HSE06 hybrid DFT gives an As atom occupying a Sb lattice site (As(Sb)) (site 4 of 6) in In5AlSb6 in P3m1 (on 1 of 18 sublattice sites) a calculated widest gap near the Fermi level of 0.378 eV and a calculated gap between filled and empty levels of 0.378 eV.

vdW-DF-cx predicts that Ca2LaY in P4mm has a calculated band gap of 0.00 eV.

DFT (PBEsol) predicts that an Ag atom occupying a Rh lattice site (Ag(Rh)) in Rh2Pt9Au in P4/mmm (on 1 of 4 sublattice sites) has a substitution energy of 0.13 eV.

HSE06 hybrid DFT predicts that the (110) Nb2W6Mo3 surface in C2/m (13.2 Å thin film) has a density of states within about 0.2 eV of the Fermi level of 0.501 states/eV per atom.

PET-OMAD-S (machine-learned potential) gives Cu4Ge in I4/m a volume of 12.0 Å³/atom.

MACE-MPA-0 (machine-learned potential) gives RhAg8 in I4/mmm a shear modulus (Hill average) of 32.39 GPa, a Young's modulus (Hill average) of 87.14 GPa, an elastic constant C11 of 147.2 GPa, an elastic constant C12 of 51.38 GPa, an elastic constant C13 of 82.00 GPa and an elastic constant C33 of 118.3 GPa.

r2SCAN meta-GGA predicts that a W atom occupying a Ta lattice site (W(Ta)) in TiTa2B4 in Immm (on 1 of 10 sublattice sites) has a lattice constant a of 3.096 Å, a lattice constant b of 3.262 Å, a lattice constant c of 13.90 Å, a mean distance from the doped site to its 7 nearest neighbours of 2.382 Å and a change in volume per atom of -0.610 %.

r2SCAN meta-GGA predicts that the (001) TaW surface in P-1 (9.1 Å thin film) has a mean distance to the nearest neighbour of 2.709 Å, a distance between the film's outermost nuclei of 6.784 Å and a shortest distance between two atoms of 2.671 Å.

HSE06 hybrid DFT gives Cu substituting for Zn (site 1 of 6) in Mg2Zn6S7Se in Cm (1 in 12) (remark: doubtful: a missing or small moment may come from starting with too little spin, or none) a calculated widest gap near the Fermi level of 2.883 eV and a calculated gap between filled and empty levels of 0.000 eV.

GAM gives a neutral In vacancy (V(In)) (next to 4 In and 8 Ti) in Ti4AgIn3 in I4/mmm (relative to the pure elements, supercell of 32 atoms) (remark: doubtful: it includes the strain energy of another functional's geometry) a defect formation energy of 3.05 eV.

PET-MAD-S 1.6 (machine-learned potential) gives K3ScH5F in P1 a volume of 17.6 Å³/atom.

SevenNet-0 (machine-learned potential) gives a Zn atom occupying a Sn lattice site (Zn(Sn)) (site 1 of 2) in CrPd12Sn3 in P4/mmm (on 1 of 6 sublattice sites) a substitution energy of 0.58 eV.

r2SCAN meta-GGA gives neutral interstitial Li (Li(i)) in RbScCr2O8 in C2/m (36-atom simulation cell) a net spin moment of the cell of 1 μB and a largest spin moment on one atom of 0.765 μB.

BEEF-vdW gives the (100) PdCuGa surface in I4mm (4.6 Å thin film) a work function of 4.75 eV.

r2SCAN meta-GGA gives the (001) LaAs2 surface in P2_1/c (5.1 Å thin film) an ionization energy of 3.41 eV.

r2SCAN+rVV10 predicts that a sheet of CrGaSe3 in Cmc21 (1 layer) has an electron affinity of 4.95 eV.

PET-OMAD-S (machine-learned potential) predicts that V3Mo in Cmcm has a volume of 13.5 Å³/atom.

HSE06 hybrid DFT gives a Li atom occupying a Zn lattice site (Li(Zn)) in ZnMn3O7 in R-3 (on 1 of 4 sublattice sites) (remark: not the ground state) a calculated widest gap near the Fermi level of 2.916 eV, a calculated gap between filled and empty levels of 0.189 eV, a net spin moment of the cell of 35 μB and a largest spin moment on one atom of 2.995 μB.

MACE-MPA-0 (machine-learned potential) gives a neutral Fe vacancy (V(Fe)) in Sc2FeAu in P4/mmm (relative to the pure elements, supercell of 32 atoms) a defect formation energy of 0.69 eV.

PET-OMat-S+D3(BJ) (machine-learned potential) predicts that Bi2In2Sb2Se9 in C2/m has an energy of formation of -0.39 eV/atom.

HSE06 hybrid DFT gives Cs2Hg2Br2ICl3 in Pm (remark: doubtful: it relaxed to a cell whose proportions differ from the given one's by over 8%) a volume of 45.0 Å³/atom.

PBEsol+DMFT gives a neutral Cr vacancy (V(Cr)) in CrNi6Sb in P4/mmm (32-atom simulation cell) a largest lasting moment of a d shell in the paramagnet of 2.714 μB and a largest instantaneous moment of a d shell of 3.213 μB.

r2SCAN meta-GGA predicts that Fe substituting for Ni (next to 6 Au and 6 Ni) in Ni7Au2 in P-31m (1 in 21) has a substitution energy of -0.29 eV.

r2SCAN meta-GGA gives Ti2MoCoIr2Si3 in Amm2 an energy of formation of -0.80 eV/atom.